DFT results

* MnFe2Ni (I4/mmm): LDA (remark: doubtful) electronic DOS in a window of about ±0.2 eV centered on the Fermi energy 1.058 states/eV per atom, average band velocity magnitude at EF 2.503 10⁵ m/s, spin polarization around the Fermi energy -22.91 %, max. atomic spin moment ms 1.905 μB
* Ru2Al3 (I4/mmm), (110) in-plane biaxial strain of -4.5%: OFR2 electronic DOS in a window of about ±0.2 eV centered on the Fermi energy 0.243 states/eV per atom, strain-induced change in total energy 82.10 meV atom⁻¹, avg. in-plane stress (+ = tension) -23.64 GPa
* Zr2Mo3Ir (R-3m), shear strain of +4.5% between the [11-20] and [1-100] directions: HSE06 electronic DOS in a window of about ±0.2 eV centered on the Fermi energy 0.606 states/eV per atom, strain-induced change in total energy 6.444 meV atom⁻¹, stress in shear 2.727 GPa
* RuCo2Ag (P3m1), 6 GPa: PBEsol electronic DOS in a window of about ±0.2 eV centered on the Fermi energy 0.887 states/eV per atom, average band velocity magnitude at EF 3.307 10⁵ m/s, spin polarization around the Fermi energy -3.81 %, max. atomic spin moment ms 1.696 μB
* YCoC2 (Amm2): SCAN electronic DOS in a window of about ±0.2 eV centered on the Fermi energy 0.355 states/eV per atom, average band velocity magnitude at EF 2.335 10⁵ m/s
* MoRu4Al3 (P4/mmm): MS0 electronic DOS in a window of about ±0.2 eV centered on the Fermi energy 0.321 states/eV per atom
* Ba2CaAl (P4mm), same cell size and shape as Sr2CaAl: vdW-DF-C09 electronic DOS in a window of about ±0.2 eV centered on the Fermi energy 1.119 states/eV per atom, average band velocity magnitude at EF 2.877 10⁵ m/s
* RhIn (P63/mmc), on the lattice of PdIn: rSCAN electronic DOS in a window of about ±0.2 eV centered on the Fermi energy 0.943 states/eV per atom
* YZnSn2 (P4/nmm), (001) in-plane biaxial strain of -0.5%: r2SCAN+SOC electronic DOS in a window of about ±0.2 eV centered on the Fermi energy 0.369 states/eV per atom, strain-induced change in total energy 0.442 meV atom⁻¹, avg. in-plane stress (+ = tension) -0.634 GPa
* ordered InAs0.25Sb0.75 (R3m): HSE12s electronic DOS in a window of about ±0.2 eV centered on the Fermi energy 0.025 states/eV per atom
* Nb3S5Se (P3m1): rVV10+SOC electronic DOS in a window of about ±0.2 eV centered on the Fermi energy 0.949 states/eV per atom
* TiMoGe2 (Imm2): HSE06 electronic DOS in a window of about ±0.2 eV centered on the Fermi energy 0.452 states/eV per atom, average band velocity magnitude at EF 5.120 10⁵ m/s